First-principles data

1. L12 Pd3Sn, nickel incorporated on the palladium sublattice, x_Ni = 4.17%: GGA-PBEsol (remark: doubtful: the moment doesn't fit the electron count, so bands are partly filled on this k-mesh) total spin magnetic moment of the cell 0.572 μ_B, largest single-site spin moment (m_max) 0.177 μ_B
2. 15R-ZnS [R3m], Sb substituting for Zn (site 2 of 5), 5% Sb: r²SCAN total spin magnetic moment of the cell 1 μ_B, largest single-site spin moment (m_max) 0.312 μ_B
3. 2H-tungsten(IV) telluride [No. 194], yttrium incorporated on the tungsten sublattice, 1 out of 8: rVV10 (remark: doubtful) total spin magnetic moment of the cell 0.304 μ_B, largest single-site spin moment (m_max) 0.059 μ_B
4. muriate of potash, neutral chlorine-site vacancy, 32 atoms per supercell: mBJ total spin magnetic moment of the cell 1 μ_B, largest single-site spin moment (m_max) 0.003 μ_B
5. Ca2SeTe [P4/mmm], As substituting for Se, 25% As: DFT-LDA (remark: doubtful) total spin magnetic moment of the cell 0.000 μ_B
6. BaSrAl4O8 [Imm2], H substituting for O (site 2 of 3), 6.25% H: GGA-PBEsol total spin magnetic moment of the cell 1 μ_B, largest single-site spin moment (m_max) 0.063 μ_B
7. Rb2TaSCl5 [I4mm], neutral Ta vacancy, 36-atom cell: r²SCAN total spin magnetic moment of the cell 1 μ_B, largest single-site spin moment (m_max) 0.421 μ_B
8. tetragonal cerium disulfide [No. 129], selenium incorporated on the sulfur sublattice (8-fold site), 1 out of 16: HSE (remark: doubtful: the cells may be in different spin or electronic states, so their differences needn't come from the stated change) total spin magnetic moment of the cell 7.731 μ_B
9. monoclinic strontium pyroniobate [No. 12], neutral strontium-site vacancy, 33 atoms per supercell: GGA-PBEsol total spin magnetic moment of the cell 2 μ_B, largest single-site spin moment (m_max) 0.333 μ_B
10. n = 2 Ruddlesden–Popper Sr3Ti2O7, scandium incorporated on the titanium sublattice, 1 out of 8: r²SCAN (remark: doubtful: the moment doesn't fit the electron count, so bands are partly filled on this k-mesh) total spin magnetic moment of the cell 0.817 μ_B, largest single-site spin moment (m_max) 0.096 μ_B
11. CsClF2 [Pnnm], neutral Cl vacancy, 32-atom cell: SOGGA total spin magnetic moment of the cell 1 μ_B, largest single-site spin moment (m_max) 0.237 μ_B
12. orthorhombic CsFeF4 [No. 57], cobalt incorporated on the iron sublattice, x_Co = 25%: LDA+U (remark: not the ground state) total spin magnetic moment of the cell 19 μ_B, largest single-site spin moment (m_max) 4.332 μ_B